First-principles data

Q: What does r2SCAN+U give for monoclinic MnO6PdRu [C2/c]?
A: The bulk modulus is 162 GPa.

Task: estimate the r2SCAN meta-GGA result for LaZnGa6 [P4/mmm].
Answer: bulk modulus 72 GPa

Task: estimate the r2SCAN meta-GGA result for TaNb4Cu4Si4 [I4/m].
Answer: bulk modulus 197 GPa

Task: estimate the r2SCAN meta-GGA result for sulphohalite (ClFNa6O8S2).
Answer: bulk modulus 47 GPa